Computed values

formula; case; method; remark; transition-state destabilization relative to the clean surface, both energies referenced to the gas (positive = less stable) [eV]
reaction Ru(dmbd)(CO)3* + O* → Ru(dmbd)(CO)2* + CO2* on Ru(10-15) precovered with 5.9 O per nm²; 1.69 nm² cell, dmbd: 2,3-dimethylbutadiene; r2SCAN+rVV10//rev-vdW-DF2; "the same calculation in rev-vdW-DF2 missed its lab check on clean surfaces' barriers; the layer rearranges into a higher form than its reference, and a lower one may exist; the search may have missed a lower arrangement of the layer; the clean surface was searched harder than the layer; it binds differently on the clean surface; the clean surface's cell may differ in width; the clean surface's value is doubtful"; 2.20
Ir(CH2CHCH2)(CO)3* + O* → Ir(CH2CHCH)(CO)3* + OH* over Ir(211) at an O precoverage of 7.7 per nm²; in-plane cell area 1.82 nm²; r2SCAN+rVV10//rev-vdW-DF2; "the same calculation in rev-vdW-DF2 missed its lab check on clean surfaces' barriers; only an estimate, as no saddle converged; the clean surface's cell may differ in width"; 2.06
reaction Ni(CH2CHCH2)(Cp)* → Ni(CH2CHCH)(Cp)* + H* on Ni/Si-terminated NiSi(111) precovered with 3.5 CH3 per nm²; in-plane cell area 1.16 nm²; optB88-vdW//rev-vdW-DF2; "the same calculation in rev-vdW-DF2 missed its lab check on clean surfaces' barriers; the layer rearranges into a higher form than its reference, and a lower one may exist; DFT didn't follow the whole path; it binds differently on the clean surface"; 0.25
bond scission in Al(CH3)3* to give Al(CH3)2* and CH3* on Al-terminated Al3Ta(110) with a pre-existing Cl adlayer of 8.6 atoms per nm²; in-plane cell area 1.4 nm²; rev-vdW-DF2; "this method missed its lab check on clean surfaces' barriers; the layer has a lower arrangement that the search missed; the surface itself rearranges; counts from the reactant's rearranged layer; the top may be too high, as its layer is in a higher form than the reactant's; may include a further rebuilding of the surface; the clean surface was searched harder than the layer; only an estimate, as no saddle converged; it binds differently on the clean surface; the clean surface's value is doubtful"; 1.16
the reaction N2H4* → 2 NH2* on Rh(211) precovered with 1.7 acac per nm²; 1.78 nm² cell, acac: acetylacetonate; rev-vdW-DF2; "this method missed its lab check on clean surfaces' barriers; the clean surface's cell may differ in width"; 0.07
the reaction Ni(iPr-amd)2* → Ni(CH3CH(CH3)NC(CH3)NC(CH3)CH3)(iPr-amd)* + H* on Al/Ni-terminated NiAl(110) precovered with 4.9 C2H5 per nm²; 1.64 nm² cell, iPr-amd: N,N'-diisopropylacetamidinate; r2SCAN+rVV10//rev-vdW-DF2; "the same calculation in rev-vdW-DF2 missed its lab check on clean surfaces' barriers; the barrier may be too high, as the path starts above the reactants' lowest state; the clean surface was searched harder than the layer; it binds differently on the clean surface"; 1.72
Zn(C2H5)2* dissociation to Zn(C2H5)* + C2H5* on Mo(110) with 2.3 acac/nm² preadsorbed; 1.75 nm² cell, acac: acetylacetonate; rev-vdW-DF2; "this method missed its lab check on clean surfaces' barriers; the layer has a lower arrangement that the search missed; the clean surface's cell may differ in width"; 0.71
surface reaction IrF6(ads) → IrF5(ads) + F(ads) on IrAl(110) (Al/Ir termination, Al precoverage 3.9 nm⁻²); in-plane cell area 1.02 nm²; optB88-vdW//rev-vdW-DF2; "the same calculation in rev-vdW-DF2 missed its lab check on clean surfaces' barriers; only an estimate, as no saddle converged; the clean surface's value is doubtful; the top lies below the separated reactants or products"; -3.55
reaction Co(EtCp)2* → Co(EtCp)* + (EtCp)* on Si-terminated CoSi2(111) precovered with 8.1 H per nm²; in-plane cell area 1.49 nm²; rev-vdW-DF2; "this method missed its lab check on clean surfaces' barriers; the layer has a lower arrangement that the search missed; the saddle is mainly another motion than the bond's breaking; it binds differently on the clean surface; the clean surface's value is doubtful"; -0.17
reaction ScCp2Cl* → Sc(cyclo[CCHCHCHCH])CpCl* + H* on Al/Sc-terminated Al3Sc(111) precovered with 15.3 Al per nm²; in-plane cell area 2.03 nm²; rev-vdW-DF2; "this method missed its lab check on clean surfaces' barriers; the surface itself rearranges; it binds differently on the clean surface"; 0.53
TaCl5* dissociation into TaCl4* and Cl* on Si-terminated TaSi2(10-12) with 13.8 preadsorbed H atoms per nm²; in-plane cell area 1.53 nm²; RPBE//rev-vdW-DF2; "the surface itself rearranges; it binds differently on the clean surface"; 1.09
decomposition of Co(CH2CHCH2)(CO)3* to Co(CH2CHCH)(CO)3* + H* over Co/Si-terminated CoSi(100) in the presence of preadsorbed atomic iodine (5.1 atoms/nm²); in-plane cell area 1.56 nm²; optB88-vdW//rev-vdW-DF2; "the same calculation in rev-vdW-DF2 missed its lab check on clean surfaces' barriers; it binds differently on the clean surface"; 2.80
reaction Si3H8* → SiH3SiHSiH3* + H* on Si-terminated C54-TiSi2(111) precovered with 3.9 (Cp) per nm²; in-plane cell area 1.82 nm²; r2SCAN+rVV10//rev-vdW-DF2; "the same calculation in rev-vdW-DF2 missed its lab check on clean surfaces' barriers; the layer has a lower arrangement that the search missed; the surface itself rearranges; the layer rearranges into a higher form than its reference, and a lower one may exist; the barrier may be too low, as DFT didn't follow the whole path; the clean surface was searched harder than the layer; it binds differently on the clean surface; the clean surface's cell may differ in width; the clean surface's value is doubtful"; 2.49
SiH2I2* → SiH2I* + I* on the Si-terminated tetragonal MoSi2(112) surface with 2.4 (CH3)3CN/nm² preadsorbed; in-plane cell area 1.65 nm²; optB88-vdW//rev-vdW-DF2; "the same calculation in rev-vdW-DF2 missed its lab check on clean surfaces' barriers; the clean surface's cell may differ in width"; 0.43
reaction Ni(CH2CHCH2)(Cp)* → Ni(cyclo[CCHCHCHCH])(CH2CHCH2)* + H* on Ni-terminated δ-Ni2Si(100) (axes b < a < c) precovered with 3.8 Cl per nm²; in-plane cell area 1.05 nm²; RPBE//rev-vdW-DF2; "the layer rearranges into a higher form than its reference, and a lower one may exist; it binds differently on the clean surface"; 1.41
SiHCl3* dissociation into SiHCl2* and Cl* on Si-terminated NbSi2(10-12) with 6.5 preadsorbed Br atoms per nm²; in-plane cell area 1.53 nm²; optB88-vdW//rev-vdW-DF2; "the same calculation in rev-vdW-DF2 missed its lab check on clean surfaces' barriers; the surface itself rearranges; the layer rearranges into a higher form than its reference, and a lower one may exist; the clean surface's value is doubtful; it binds differently on the clean surface"; 2.69
the reaction Ru(C6H6)(chd)* → Ru(cyclo[CH2CHCHCHCHCH])(C6H6)* + H* on Al-terminated RuAl(100) precovered with 16.1 H per nm²; 1.61 nm² cell, chd: 1,3-cyclohexadiene; optB88-vdW//rev-vdW-DF2; "the same calculation in rev-vdW-DF2 missed its lab check on clean surfaces' barriers; DFT didn't follow the whole path; it binds differently on the clean surface"; 0.06
the reaction SiH3Cl* → SiH3* + Cl* on Si-terminated tetragonal WSi2(112) precovered with 9.6 CO per nm²; 1.24 nm² cell; RPBE//rev-vdW-DF2; "the layer has a lower arrangement that the search missed; the surface itself rearranges; counts from the reactant's rearranged layer; the top may be too high, as its layer is in a higher form than the reactant's; the search may have missed a lower arrangement of the layer; may include a further rebuilding of the surface; the layer is metastable; it binds differently on the clean surface"; 1.99
dissociation of adsorbed SiCl3 into SiCl2* and Cl* on the Ru/Si-terminated (110) surface of CsCl-type RuSi at an extra Si precoverage of 14.4 nm⁻²; in-plane cell area 0.97 nm²; RPBE//rev-vdW-DF2; the clean surface's value is doubtful; 0.50
the reaction SiH2I2* → SiH2I* + I* on Si-terminated NiSi2(111) precovered with 8.7 Cl per nm²; 1.15 nm² cell; RPBE//rev-vdW-DF2; "the barrier may be too high, as the path starts above the reactants' lowest state; the surface itself rearranges; the layer rearranges into a higher form than its reference, and a lower one may exist; it binds differently on the clean surface"; 3.47
the reaction Pt(CH3)3(Cp)* → Pt(cyclo[CCHCHCHCH])(CH3)3* + H* on Si-terminated PtSi(011) (axes b < a < c) precovered with 3.8 CH3 per nm²; 1.58 nm² cell; rev-vdW-DF2; "this method missed its lab check on clean surfaces' barriers; it binds differently on the clean surface"; -0.29
reaction Cu(P(CH3)3)(Cp)* → Cu(Cp)* + P(CH3)3* on Al-terminated θ-CuAl2(001) precovered with 6.6 CH3 per nm²; in-plane cell area 1.83 nm²; rev-vdW-DF2; "this method missed its lab check on clean surfaces' barriers; the surface itself rearranges; the layer rearranges into a higher form than its reference, and a lower one may exist; it binds differently on the clean surface"; 1.58
reaction AlCl* → Al* + Cl* on Al/Rh-terminated RhAl(110) precovered with 5.9 Cl per nm²; in-plane cell area 1.01 nm²; rev-vdW-DF2; "this method missed its lab check on clean surfaces' barriers; only an estimate, as no saddle converged"; 1.05
reaction Rh(Cp)* → Rh(cyclo[CCHCHCHCH])* + H* on Si-terminated MnP-type RhSi(011) (axes b < a < c) precovered with 15.2 Si per nm²; in-plane cell area 1.58 nm²; RPBE//rev-vdW-DF2; "the surface itself rearranges; it binds differently on the clean surface"; -0.45